OH-terminated α-cristobalite SiO2(101), 4.9 single SiOH/nm², reaction O-Hf(C5H5)(NMe2)2* + H2O + H2O → O-Hf(C5H5)(NMe2)(OH)* + HNMe2 + H2O (co-reactant's ligand exchange; following O-H* + HfCp(NMe2)3 → O-Hf(C5H5)(NMe2)2* + HNMe2; the grafted Hf is bonded to one O of the surface), 1.63 nm² surface cell | rev-vdW-DF2//r2SCAN+rVV10 (remark: r2SCAN+rVV10 missed its lab check on barriers) | activation barrier relative to the adsorbed state 0.04 eV | ETS relative to separated reactants -0.46 eV | reverse activation barrier measured from the adsorbed final state 0.81 eV | Ea,overall incl. desorption (largest energy increase from any state to a later one) 0.76 eV